First-principles data

We ran PBEsol on AuPb4 (space group Fd-3m) and found that its D(E) averaged from about 0.2 eV below to about 0.2 eV above EF is 0.529 states/eV per atom and its energy difference ΔE with respect to the Ccce phase is 280.1 meV per atom.

When LaTiPt2 (space group Fm-3m) is calculated with PBEsol (remark: not the ground state), the D(E) averaged from about 0.2 eV below to about 0.2 eV above EF is 1.313 states/eV per atom, the average Fermi velocity is 3.200 10⁵ m/s, the near-EF spin polarization is 38.36 % and the maximum local spin moment is 0.811 Bohr magnetons.

When MnTe (manganese telluride) (space group P6_3/mmc) (shear strain of +2.25% between the [0001] and [1-100] directions) is calculated with LDA (VWN) (remark: doubtful), the D(E) averaged from about 0.2 eV below to about 0.2 eV above EF is 0.464 states/eV per atom.

We ran PBE on CaSrCrBiSe6 (space group F-43m) and found that its D(E) averaged from about 0.2 eV below to about 0.2 eV above EF is 0.823 states/eV per atom, its near-EF spin polarization is 44.96 % and its maximum local spin moment is 2.564 Bohr magnetons.

When ReTaAs3 (space group Cm) (+2% biaxial strain in the (100) plane) is calculated with r2SCAN+rVV10, the D(E) averaged from about 0.2 eV below to about 0.2 eV above EF is 0.335 states/eV per atom.

We ran WC on CrB-type nickel monoboride and found that its D(E) averaged from about 0.2 eV below to about 0.2 eV above EF is 0.282 states/eV per atom and its average Fermi velocity is 4.800 10⁵ m/s.

We ran PBE on TiMo3N4 (space group P2/m) and found that its D(E) averaged from about 0.2 eV below to about 0.2 eV above EF is 0.431 states/eV per atom.

When InGa3N3As (space group P3m1) is calculated with AM05, the D(E) averaged from about 0.2 eV below to about 0.2 eV above EF is 0.115 states/eV per atom.

We ran LAK on HfNbTi2Si4 (space group Pmmm) and found that its D(E) averaged from about 0.2 eV below to about 0.2 eV above EF is 0.497 states/eV per atom.

When Hg3PAs (space group P-6m2) is calculated with PBEsol, the D(E) averaged from about 0.2 eV below to about 0.2 eV above EF is 0.291 states/eV per atom.

When Ni2H (space group R-3m) (+1% uniaxial strain along [0001], other dimensions held) is calculated with PBE, the D(E) averaged from about 0.2 eV below to about 0.2 eV above EF is 1.177 states/eV per atom, the average Fermi velocity is 2.140 10⁵ m/s, the near-EF spin polarization is -54.18 %, the maximum local spin moment is 0.220 Bohr magnetons, the elastic strain energy is 0.774 meV per atom and the uniaxial normal stress (compression negative) is 3.088 GPa.

When Nb4BCP2 (space group P-3m1) is calculated with PBEsol, the D(E) averaged from about 0.2 eV below to about 0.2 eV above EF is 0.264 states/eV per atom.

We ran revPBE on a two-dimensional (2D) nanosheet of Ga2Se2Te (fixed Sb2Se2Te cell) (remark: doubtful) and found that its D(E) averaged from about 0.2 eV below to about 0.2 eV above EF is 0.451 states/eV per atom.

When Ru2Rh (space group Cmcm) ((100) biaxial strain, ε = -2%) is calculated with WC, the D(E) averaged from about 0.2 eV below to about 0.2 eV above EF is 0.819 states/eV per atom.

We ran rSCAN on TaWC2 (space group Pmm2) ((001) biaxial strain, ε = -1%) and found that its D(E) averaged from about 0.2 eV below to about 0.2 eV above EF is 0.588 states/eV per atom and its average Fermi velocity is 3.766 10⁵ m/s.

We ran r2SCAN on CoNiCuAl3 (space group Amm2) (shear strain of +3% between the [100] and [001] directions) and found that its D(E) averaged from about 0.2 eV below to about 0.2 eV above EF is 0.402 states/eV per atom, its elastic strain energy is 4.371 meV per atom and its shear stress τ is 3.935 GPa.